Simulation summary

Task: estimate the MS-B86bl result for VMnFeGa (space group F-43m) (+1.2% uniaxial strain along [111]) (remark: doubtful).
Answer: electronic DOS in a window of about ±0.2 eV centered on the Fermi energy 0.594 states/eV per atom, ⟨vF⟩ 1.984 10⁵ m/s, electron spin polarization in an energy window around EF -92.94 % and maximum site-projected spin moment 1.271 μ_B

Q: What does LDA give for Mg4IrPtAl2 (space group No. 187) (under an applied pressure of 4 GPa)?
A: The electronic DOS in a window of about ±0.2 eV centered on the Fermi energy is 0.439 states/eV per atom.

Q: What does WC give for YTi2Ir2 (space group No. 139)?
A: The electronic DOS in a window of about ±0.2 eV centered on the Fermi energy is 0.964 states/eV per atom.

Task: estimate the TM result for BaPdGa6 (space group No. 123) (remark: doubtful).
Answer: electronic DOS in a window of about ±0.2 eV centered on the Fermi energy 0.355 states/eV per atom

Q: What does GGA-PBEsol give for CuInSn6 (space group No. 148)?
A: The electronic DOS in a window of about ±0.2 eV centered on the Fermi energy is 0.470 states/eV per atom.

Q: What does optB86b-vdW give for AgCu2I4 (space group P-42m) (+2% biaxial strain in the (110) plane, other dimensions held)?
A: The electronic DOS in a window of about ±0.2 eV centered on the Fermi energy is 0.828 states/eV per atom.

Task: estimate the r²SCAN+rVV10 result for HfPt2Se3Te3 (space group No. 8) (in the unit cell of VPt2Se3Te3).
Answer: electronic DOS in a window of about ±0.2 eV centered on the Fermi energy 0.254 states/eV per atom

Q: What does vdW-DF2 give for Sr2PtI (space group P21/m)?
A: The electronic DOS in a window of about ±0.2 eV centered on the Fermi energy is 0.398 states/eV per atom.

Task: estimate the r²SCAN result for Ti2CoNi (space group I4/mmm).
Answer: electronic DOS in a window of about ±0.2 eV centered on the Fermi energy 1.283 states/eV per atom, shear modulus (VRH average) 35.00 GPa, VRH Young's modulus 98.13 GPa, stiffness matrix element C11 200.2 GPa, stiffness matrix element C12 151.5 GPa and stiffness matrix element C13 143.9 GPa

Task: estimate the OFR2 result for Hg2CdTe3 (space group No. 139) (in the unit cell of Hg2ZnTe3).
Answer: electronic DOS in a window of about ±0.2 eV centered on the Fermi energy 0.495 states/eV per atom

Q: What does r²SCAN give for Co5Al (space group P-62m) (at 8 GPa)?
A: The electronic DOS in a window of about ±0.2 eV centered on the Fermi energy is 0.676 states/eV per atom, the electron spin polarization in an energy window around EF is -57.87 % and the maximum site-projected spin moment is 1.754 μ_B.

Task: estimate the GGA-PBEsol result for BaCdPt (space group P4/nmm) (+2.4% biaxial strain in the (001) plane).
Answer: electronic DOS in a window of about ±0.2 eV centered on the Fermi energy 0.309 states/eV per atom, elastic strain energy 3.942 meV per atom and mean in-plane stress (negative in compression) 1.026 GPa